Computed values

## Fe$_3$CoNi$_8$ (space group Pmmm, No. 47), Al$_\text{Ni}$ defect (site 2 of 5), 12.5% Al
WC results
remark: doubtful
net spin moment of the cell: 13.41 μB

## ZnSnO$_3$ (space group P-1, No. 2), Al$_\text{Sn}$ defect, 1 in 6
vdW-DF results
net spin moment of the cell: 1 μB
largest spin moment on one atom: 0.351 μB

## wurtzite GaP (space group P6$_3$mc, No. 186), neutral V$_\text{P}$ defect, 36-atom cell
DFT (PBEsol) results
remark: doubtful
net spin moment of the cell: 0.330 μB
largest spin moment on one atom: 0.025 μB

## CaTe$_2$ (space group Pa-3, No. 205), As$_\text{Te}$ defect, 1 in 16
PBE+D3(BJ) results
net spin moment of the cell: 1 μB
largest spin moment on one atom: 0.265 μB

## InGaO3 (space group P63/mmc), neutral F interstitial, 30-atom cell
DFT-LDA results
net spin moment of the cell: 1 μB
largest spin moment on one atom: 0.230 μB

## SnGeO$_4$ (space group Cmmm, No. 65), neutral V$_\text{Sn}$ defect, 24-atom cell
PBEsol+D3(BJ) results
net spin moment of the cell: 3.924 μB
largest spin moment on one atom: 0.644 μB

## Y$_4$MgZnS$_8$ (space group F-43m, No. 216), P$_\text{S}$ defect (next to 1 Zn), 12.5% P
DFT (PBEsol) results
net spin moment of the cell: 0.938 μB
largest spin moment on one atom: 0.271 μB

## Mg3Zn2O5 (space group R-3m), Cu substituting for Mg (site 1 of 2), 1 in 12
DFT (PBE) results
net spin moment of the cell: 1.001 μB
largest spin moment on one atom: 0.568 μB

## willemite-II Si$_3$N$_4$ (space group I-43d, No. 220), Al$_\text{Si}$ defect, 1 in 12
DFT (PBE) results
net spin moment of the cell: 1 μB
largest spin moment on one atom: 0.057 μB

## Pb$_2$SnBr$_2$I$_4$ (space group P3m1, No. 156), neutral V$_\text{Pb}$ defect (next to 3 Br and 3 I), 36-atom cell
PBE+D3(BJ) results
net spin moment of the cell: 1.984 μB
largest spin moment on one atom: 0.204 μB

## SnSi2CGe2 (space group P3m1), Ga substituting for Sn (4-fold site), 16.7% Ga
HSE06 hybrid DFT results
remark: doubtful
net spin moment of the cell: 0.500 μB
largest spin moment on one atom: 0.055 μB

## La2CrAlO6 (space group R-3), neutral La-on-Al antisite, 40-atom cell
DFT (PBE) results
net spin moment of the cell: 12 μB
largest spin moment on one atom: 2.186 μB

## HfTiO4 (space group P-421m), neutral Hf vacancy, 24-atom cell
DFT (PBEsol) results
net spin moment of the cell: 3.969 μB
largest spin moment on one atom: 0.726 μB

## K$_2$GeF$_6$ (space group P-3, No. 147), neutral F$_\text{i}$ defect, 27-atom cell
DFT-LDA results
net spin moment of the cell: 1 μB
largest spin moment on one atom: 0.589 μB

## Mg$_2$Zr$_3$O$_8$ (space group P6$_3$mc, No. 186), neutral Mg$_\text{Zr}$ defect, 26-atom cell
DFT (PBE) results
net spin moment of the cell: 1.999 μB
largest spin moment on one atom: 0.499 μB

## Y$_2$TaNbO$_8$ (space group C2, No. 5), neutral Nb$_\text{Y}$ defect (site 1 of 2), 24-atom cell
r2SCAN meta-GGA results
net spin moment of the cell: 2 μB

## InGaAlP$_3$ (space group P3m1, No. 156), Si$_\text{P}$ defect (next to 1 Ga and 3 In), 1 in 12
vdW-DF-C09 results
remark: doubtful: the moment doesn't fit the electron count, so bands are partly filled on this k-mesh
net spin moment of the cell: 0.555 μB
largest spin moment on one atom: 0.196 μB

## TaMoCo$_4$ (space group F-43m, No. 216), neutral Co$_\text{Mo}$ defect, 24-atom cell
DFT (PBEsol) results
remark: doubtful
net spin moment of the cell: 10.21 μB

## Al2S3 (space group R-3c), neutral Al vacancy, 30-atom cell
DFT (PBEsol) results
remark: doubtful
net spin moment of the cell: 0.086 μB
largest spin moment on one atom: 0.014 μB

## SnGeSiN4 (space group Cc), In substituting for Sn, 1 in 4
DFT (PBEsol) results
net spin moment of the cell: 0.999 μB
largest spin moment on one atom: 0.125 μB

## marcasite-type FeSe$_2$ (space group Pnnm, No. 58), neutral Se$_\text{i}$ defect, 24-atom cell
WC results
remark: doubtful
net spin moment of the cell: 1.989 μB

## CuZn2GaS4 (space group I-42m), Sn substituting for Ga, 1 in 4
DFT (PBEsol) results
remark: doubtful
net spin moment of the cell: 0.101 μB
largest spin moment on one atom: 0.020 μB

## Y$_2$CN$_3$Br (space group Cmmm, No. 65), O$_\text{N}$ defect (next to 1 C), 8.33% O
DFT (PBE) results
net spin moment of the cell: 1 μB
largest spin moment on one atom: 0.033 μB

## Na$_2$NiO$_2$ (space group P-3m1, No. 164), neutral V$_\text{O}$ defect, 35-atom cell
DFT (PBEsol) results
remark: doubtful: the moment doesn't fit the electron count, so bands are partly filled on this k-mesh
net spin moment of the cell: 9.225 μB
largest spin moment on one atom: 1.393 μB